| crystal | symmetry | method | remark | result |
|---|---|---|---|---|
| Pd-terminated Pd/Ni bilayer supported on Rh(111) at T = 100 °C | - | RPBE energies in a Boltzmann average over cells with 0 to 3 CO | - | coverage of CO 0.25 ML |
| Pt3Ag/Ir(111) (ε = −0.3%, T = 180 °C) | - | VASP (RPBE) | - | d-band centre position Ed -2.35 eV; lowest second-layer exchange energy 0.90 eV; C–O stretching wavenumber of CO adsorbed at a top site 2060 cm⁻¹; coverage of CO 0.14 ML |
| Cu4AuSc5O10 | #2 | HSE06 | - | calculated energy gap 3.5 eV |
| Ca3Ni8Ag | Cm | r2SCAN | - | calculated energy gap 0.0 eV |
| strontium thioaluminate | #14 | r2SCAN | - | formation energy from the elements -1.6 eV per atom |
| CsThNi4Ge4 | #123 | r²SCAN+rVV10 | - | volume 20 Å³/atom |
| SnSe, doped with 10^19.95 cm⁻³ Na, grown at 700 °C with anion share 1 | - | VASP (PBEsol with hybrid band edges) | - | base-10 logarithm of the hole concentration per cm³ 20.01; decimal logarithm of the solubility in atoms per cubic centimetre 20.44; supersaturation in energy terms -0.219 eV |
| 4H-SiC grown at T = 1900 °C with anion share 1 and doped with Al to 10^18.95 cm^-3 | - | VASP (PBEsol with hybrid band edges) | - | base-10 logarithm of the hole concentration per cm³ 16.60; log₁₀(compensating charge density/cm⁻³) 15.18; supersaturation in energy terms -0.758 eV |
| 10 µm of 3C-Al3GaN4, doped to 1e16 cm⁻³ | - | Quantum ESPRESSO (PBE) | - | reverse breakdown voltage 1800 V; log10 of the tunneling current density at breakdown -8.98 A/cm²; E(αn = 10⁴ cm⁻¹) 3.49 MV/cm; drift velocity of electrons at breakdown 1.01 10⁷ cm/s; hole ionisation threshold energy 3.97 eV |
| NbTeSe | P3m1 | optB86b-vdW | - | formation energy from the elements -0.6 eV per atom |
| EuPb2Bi2 | #164 | r²SCAN+rVV10 | the magnetic order is undecided | maximum local moment m_max 6.91 Bohr magnetons; spontaneous magnetization 0.45 T; absolute spin polarisation at the Fermi level 55 %; magnetic energy difference ΔE = E_other − EFM (lowest-energy other order) 1 meV per magnetic atom |
| LiCrGeO4 | #74 | r²SCAN+U | - | magnetic moment per atom 0.0 μ_B/atom |